Calculated properties

Co3AuSb12 [R-3] was studied in DFT-LDA, where its bulk modulus equals 93 GPa. Within r2SCAN meta-GGA, the (110) surface of ZrIrBi [F$\bar{4}$3m] is found to have a work function of 4.02 eV. Within r2SCAN meta-GGA, the (010) surface of Zr$_{2}$Se [Pnnm] is found to have a surface energy of 1.39 J/m2. YAlTeO6 [P-31c] was studied in HSE06 hybrid DFT, where its theoretical least direct gap equals 5.83 eV. Within Boltzmann equation in PET-OMat, on a structure that the potential relaxed and DFT didn't, PdIr$_{2}$F$_{9}$ [P$\bar{1}$] (temperature: 300) is found to have a mean width of the phonons, as a share of their frequency, at 300 K by the Boltzmann equation in a learned potential of 3.92 %, a share of the heat-carrying phonons' scattering that is by four-phonon collisions at 300 K by the Boltzmann equation in a learned potential of 11.4 % and a free path beyond which half of the heat is carried at 300 K by the Boltzmann equation in a learned potential of 35.8 nm. Within DD-r²SCANH with spin-orbit coupling, Ca4Se3S [R3m] is found to have a theoretical band gap of 5.05 eV. Within r2SCAN meta-GGA, FeIrO$_{4}$ [I4$_{1}$md] is found to have a bulk modulus of 223 GPa. Within r2SCAN meta-GGA, Bi$_{24}$O$_{33}$(AsO$_{4}$)$_{2}$ [P222] is found to have a bulk modulus of 56 GPa.